DFT results

When the gas-phase dissociative ionization e⁻ + InCpMe2 → InCpMe + CH3⁺ + 2 e⁻ is calculated with B2GP-PLYP-D3(BJ)//ωB97X-D3(BJ) (remark: not checked against measurements), the thermochemical threshold energy at 0 K is 12.22 eV.
We ran PBE0-D3(BJ)//ωB97X-D3(BJ) on the gas-phase dissociative electron attachment e⁻ + C2F5COF → C2F5 + FCO⁻ (much stretched) (parent molecule: pentafluoropropionyl fluoride) (remark: not checked against measurements) and found that its thermochemical threshold energy at 0 K is 1.47 eV.
When the gas-phase dissociative ionization e⁻ + MoOFCl → MoFCl⁺ + O + 2 e⁻ is calculated with PBE0-D3(BJ)//ωB97X-D3(BJ) (remark: not checked against measurements), the thermochemical threshold energy at 0 K is 15.25 eV.
When the gas-phase dissociative electron attachment e⁻ + Zn(iPr)2 → Zn(iPr)⁻ + iPr is calculated with B2GP-PLYP-D3(BJ)//ωB97X-D3(BJ) (remark: not checked against measurements), the thermochemical threshold energy at 0 K is 1.72 eV.
We ran PBE0-D3(BJ)//ωB97X-D3(BJ) on the gas-phase dissociative ionization e⁻ + AlMe2(dmae) → AlMe(dmae)⁺ + CH3 + 2 e⁻ (dmae: 2-dimethylaminoethoxo) (remark: not checked against measurements) and found that its thermochemical threshold energy at 0 K is 8.49 eV.
When the gas-phase dissociative ionization e⁻ + CF3CHFCF3 → CF3CHFCF2 + F⁺ + 2 e⁻ (parent molecule: 1,1,1,2,3,3,3-heptafluoropropane) is calculated with ωB97M-V//ωB97X-D3(BJ), the thermochemical threshold energy at 0 K is 22.75 eV.
When the gas-phase dissociative ionization e⁻ + α-terpinene → C7H9⁺ (SMILES CC1=CC=[C]CC1) + iPr + 2 e⁻ (parent molecule: 1-isopropyl-4-methyl-1,3-cyclohexadiene) is calculated with ωB97M-V//ωB97X-D3(BJ) (remark: a ground state's spin is unsure), the thermochemical threshold energy at 0 K is 11.60 eV.
We ran B2GP-PLYP-D3(BJ)//ωB97X-D3(BJ) on the gas-phase dissociative electron attachment e⁻ + MgBr(OH) → MgBr⁻ + OH (remark: not checked against measurements) and found that its thermochemical threshold energy at 0 K is 3.01 eV.